At the r2SCAN+rVV10 level, the reaction Al-O + HBr → Al-Br + H-O of one molecule with one Al-O bond in amorphous-phase Al3O3N (at one 1.79 Å bond picked as typical, with the attacked Al bonded to 2 O and 2 N, and the leaving O to 3 Al at angles of 119° and 139° to the bond) (remark: this method missed its lab check on reaction energies; a learned potential made the glass; other bonds change too; the search is unsure in glasses with a metal; the molecule falls apart with no barrier; includes a lasting rearrangement of the glass) shows a reaction energy ΔE referenced to the isolated molecule and the bare glass, negative if favorable of 3.79 eV. According to PBE0-D3(BJ)//ωB97X-D3(BJ), the reactant complex of the gas-phase insertion MoBr4 + SiCl2 → Mo(SiBrCl2)Br3 (triplet) (remark: not checked against measurements) has a ΔH(298 K) relative to separated reactants of -40.5 kJ/mol. According to LAK on r2SCAN geometries, an O atom (bonded to 2 In and 2 Zn; 2.85 Å from the defect) (the lower in coupling of 2 such) at an O vacancy with two H 4.1 and 4.2 Å away (charge 0; as two H on metals; the missing O was bonded to 4 In; the metals nearest to the vacant site are In at 2.3 Å, In at 2.6 Å, In at 2.6 Å, In at 2.8 Å and Zn at 3.0 Å) in non-crystalline In-Zn oxide of metal composition In:Zn = 1:2 (remark: such values missed their lab check; a learned potential made the glass) has a ¹⁷O C_Q of 2.02 MHz. According to r2SCAN on HSE06 geometries, a vacancy–hafnium defect pair (v_Al–Hf_Al) in α-Al2O3 in R-3c (charge +1, spin 3/2, about C1 symmetry, nucleus: O with 3 Al at 1.84 to 2.00 Å, 3.06 Å from the atom with the most spin) (remark: the ground state is unsure) has a C_Q(¹⁷O) of -10.4 MHz and a spin density integrated over the atom's Voronoi cell of 0.665 electrons. According to HSE06 (partly with r2SCAN force constants) + T-matrix, interstitial C in bixbyite In2O3 in Ia-3 (charge +4) (remark: not checked against measurements; the defect's scattering is probably a little low; a charged defect's resonance can depend on the cell's size) has a lowest resonant phonon-scattering frequency, sharp or broad, from the scattering phase shifts of 2.0 THz. At the HSE06 level, Fe on Ti's site in anatase TiO2 in I41/amd (net spin 4 μB at charge 0 and 5 μB at charge -1) (remark: such barriers missed their lab check, and real ones can be far lower) shows a classical electron capture barrier at charge 0 from the configuration coordinate diagram of 0.38 eV and a Marcus barrier for electron capture in charge state 0 of 0.43 eV. According to PBEsol, monoclinic ZrO2 of space group P21/c doped with La (3.12% of cation sites) and Sc (3.12% of cation sites), compensated by vacancies on 1.56% of O sites (stress-free, one quasi-random Zr30LaScO63 cell) has a mean strain-clamped static permittivity, electronic plus ionic of 21.0, an ε_min^S (static, smallest principal value) of 17.6, an intermediate principal static κ at fixed strain of 22.0 and a largest principal static dielectric constant at fixed strain of 23.4. According to r2SCAN+rVV10//rev-vdW-DF2, the reaction Cu(P(CH3)3)(Cp)* → Cu(Cp)* + P(CH3)3* on Cu(111) (remark: the same calculation in rev-vdW-DF2 missed its lab check) has a forward barrier E_a,fwd, referenced to the adsorbed reactant of 0.43 eV and a transition-state energy referenced to the vapor-phase reactant of -1.73 eV. At the optB88-vdW//rev-vdW-DF2 level, iodine adatom on Si-terminated Mo3Si(110) bearing 6.7 preadsorbed iodine atoms per square nanometre (1.35 nm² cell) (remark: the same calculation in rev-vdW-DF2 missed its lab check on clean surfaces) shows an E_ad (negative = bound) of -1.54 eV and a shift in adsorption energy vs. the clean surface (positive if weaker) of 1.01 eV. According to r2SCAN+rVV10, one H2O molecule in amorphous-phase GeO2 (at one cell's bottleneck, centred 2.43 Å from the nearest atom of the undisturbed glass, closest contact H to O 1.84 Å) (remark: not checked against measurements; a learned potential made the glass; the gas only turns or shifts at the saddle; a lower path may be missing) has a bottleneck energy of the easiest permeation path through the glass, relative to the permeant in vacuum of -0.02 eV, a diffusion activation energy E_D (maximum along the most favourable pathway through the glass, measured from the most stable site) of 0.73 eV and a zero-point energy (ZPE) correction to the energy barrier for permeation of 0.09 eV. According to r2SCAN with a full core hole, an O atom (neighbours Ga at 1.85 Å (which has 4 O), Ga at 1.99 Å (5 O), In at 2.23 Å (6 O), In at 2.47 Å (5 O); 3.33 Å from the defect) at an O vacancy (charge +2; the missing O was bonded to 2 Ga and 1 Zn; nearest metals Zn at 2.3 Å, Ga at 2.5 Å, Ga at 2.7 Å, In at 3.3 Å and Ga at 3.8 Å) in amorphous InGaZnO4 with a low mass density of 5.24 g cm⁻³ (1 eV broadening, energy scale calibrated to ZnO's measured peak) (remark: such values missed their lab check; a learned potential made the glass; includes a lasting rearrangement of the glass) has an O K-edge absorption onset at a cross section of 0.25 Mb of 532.12 eV, a center of gravity of the O K-edge absorption from 528 to 548 eV of 538.73 eV, an O K-edge XAS peak position (1st of 4 peaks) of 533.8 eV, an O K-edge photoabsorption peak location (no. 2 of 4) of 537.5 eV, a position of the 3rd of 4 oxygen K-edge X-ray absorption peaks of 539.6 eV and a location of the 4th of 4 maxima in the O K-edge absorption cross-section of 541.2 eV. According to transition-state theory with Eckart tunneling on PW6B95-D3(BJ)//ωB97X-D3(BJ), the gas-phase protonolysis of (EtCp)Rh(CO)2 by HBr, giving RhBr(CO)2 and EtCpH (EtCpH: 1-ethylcyclopentadiene) (remark: the same calculation in ωB97M-V missed its lab check on rates) has a log10 k_HPL at 100 °C (k in cm³/molecule/s) of -24.6, a log10 k_HPL at 200 °C (k in cm³/molecule/s) of -22.3, a log10 k_HPL at 300 °C (k in cm³/molecule/s) of -20.8 and a log10 k_HPL at 400 °C (k in cm³/molecule/s) of -19.7. At the RPBE//rev-vdW-DF2 level, the balanced reaction Ni(CH2CHCH2)2(g) + 12 H2O(g) ⟶ Ni(s) + 17 H2(g) + 6 CO2(g) (remark: this method missed its lab check, putting depositions too far uphill) shows a ΔE_elec of reaction of 4.36 eV, a reaction free energy at 200 °C with each gas at 1 bar of -3.50 eV, a reaction free energy at 300 °C with each gas at 1 bar of -4.53 eV and a reaction free energy at 400 °C with each gas at 1 bar of -5.60 eV. At the r2SCAN level, nitrogen-site platinum (Pt_N) in Ta2N in P-31m (the lowest of the inequivalent sites) (remark: not checked against measurements) shows a Pt impurity formation energy, referenced to bulk Pt and N2 of 7.31 eV. At the HSE06 level, an indium–beryllium defect pair (In_Ga–Be_Ga) in hexagonal GaN (charge 0, spin 1/2, about C1 symmetry, nucleus: In with 4 N at 2.10 to 2.12 Å, part of the defect, 3.82 Å from the atom with the most spin) (remark: the sign means little, as η is near 1) shows an e²Qq/h of ¹¹⁵In of -63.2 MHz and an asymmetry of the EFG tensor of 0.92. At the LAK on r2SCAN geometries level, an In atom (bonded to 6 O; 3.89 Å from the defect) at an O vacancy with one H 2.8 Å away (charge -1; as H on metal; the missing O was bonded to 3 In and 1 Ga; the metals nearest to the vacant site are Ga at 1.4 Å, In at 2.0 Å, In at 2.5 Å, In at 3.6 Å and Ga at 3.9 Å) in amorphous indium gallium zinc oxide with an atomic ratio of In:Ga:Zn = 3:1:1 (remark: such values missed their lab check, which had only other elements; a learned potential made the glass; metals trap two of the electrons, and in HSE06 such forms are almost never as stable as charge +1) shows an indium-115 quadrupolar coupling C_Q of 161 MHz.